First-principles data

short-circuited V/PbZr0.5Ti0.5O3/V heterostructure (tetragonal P4mm film, all layers (001)-oriented), 16 cation planes thick, ending in (Zr,Ti)O2 below and PbO above, ordered alloy, bcc V strained to fit the film, single domain, polarized toward the top interface, planes counted from the interface that the polarization points away from / r2SCAN+rVV10 (remark: not checked against measurements; the electrode is strained by up to 5.3%) / density of states at the Fermi level in cation plane 1 0.11 per eV per cation / density of states at the Fermi level in cation plane 2 0.0031 per eV per cation / density of states at the Fermi level in cation plane 3 0.0048 per eV per cation / density of states at the Fermi level in cation plane 4 0.00011 per eV per cation / density of states at the Fermi level in cation plane 5 0.00018 per eV per cation / density of states at the Fermi level in cation plane 6 4.9e-06 per eV per cation